1. SrGe$_{2}$I$_{6}$, neutral germanium on the iodine site (next to 1 Ge and 2 Sr) in a sheet, 27-atom simulation cell, with respect to the elemental phases: DFT (r2SCAN) (remark: doubtful: it includes the strain energy of another functional's geometry) energy of formation 4.34 eV
2. Cu2ZnGeS2Se2 (1 1 0) surface (space group #31), 10.0 Å thick layer: rSCAN electron affinity (EA) 3.85 eV
3. zirconium rhodium arsenide (ZrRhAs) (space group Pnma): DFT-PBEsol volume per atom 16.1 Å³/atom
4. hafnium zirconium carbide (HfZrC) (space group P3m1): r²SCAN+SOC density of states within about 0.2 eV of the Fermi energy 0.618 states/eV per atom, mean Fermi velocity ⟨v$_{F}$⟩ 3.348 10⁵ m/s
5. Sc$_{4}$ZrPd$_{5}$ intermetallic (space group P4/mmm), magnesium replacing scandium (site 2 of 2), 25% Mg-doped: optB86b-vdW density of states within about 0.4 eV of the Fermi energy 0.702 states/eV per atom
6. NbAu2Zn3 (space group P4/mmm), (110) surface, 8.1 Å film: hybrid DFT (HSE06) calculated energy band gap 0.00 eV
7. francium lutetium selenide (FrLuSe$_{2}$), (11-20)-oriented slab, slab thickness of about 8 Å, indexed in the ordered cell, Fr atoms nearest the surface replaced with Cs: DFT (r2SCAN) electron affinity (EA) 1.80 eV
8. vanadium tantalum niobium carbide (VTa$_{4}$NbC$_{6}$) (space group P-3m1), neutral vanadium vacancy, 48-site supercell: DFT-PBEsol density of states within about 0.4 eV of the Fermi energy 0.343 states/eV per atom
9. Ta4FeRh (space group P4/mcc), (101) surface, 5.9 Å film: hybrid DFT (HSE06) (remark: doubtful: it includes the strain energy of another functional's geometry) γ$_{surf}$ 2.82 J/m2
10. Rb2NaLaF6 (space group I4/m), (100) surface, 6.3 Å film: HISS calculated smallest valence-to-conduction band gap at the same k-point 8.176 eV
11. Ga$_{4}$Al$_{2}$N$_{5}$P (space group Cm), sulfur replacing phosphorus, 1 out of 6: SevenNet-l3i5 (machine-learned potential) substitution energy E$_{sub}$ -1.05 eV
12. yttrium zirconium boride (YZrB$_{4}$) (space group P6/mmm): DFT-PBEsol density of states within about 0.2 eV of the Fermi energy 0.236 states/eV per atom, Voigt–Reuss–Hill shear modulus 202.2 GPa, VRH-averaged elastic modulus E 458.1 GPa, elastic stiffness c11 489.4 GPa, elastic stiffness c12 45.80 GPa, elastic stiffness c13 102.6 GPa
13. Pd$_{4}$AuIn intermetallic (space group C2/m), (010) facet, d$_{slab}$ = 5.9 Å: r²SCAN+SOC vacuum work function 4.80 eV
14. Cs$_{2}$Hg$_{3}$Ge$_{2}$S$_{8}$ (space group P-1), neutral germanium vacancy, 30-atom simulation cell, with respect to the elemental phases: DFT-PBEsol energy of formation 2.55 eV
15. InGa$_{3}$Se$_{3}$S (space group R3m), aluminum replacing gallium (next to 1 Ga and 3 S), 1 out of 12: rVV10 substitution energy E$_{sub}$ -0.61 eV
16. (100) ordered In$_{0.5}$Al$_{0.5}$Se surface (space group C2/c), d$_{slab}$ = 12.0 Å: DFT (LDA) (remark: doubtful: it includes the strain energy of another functional's geometry) γ$_{surf}$ 0.17 J/m2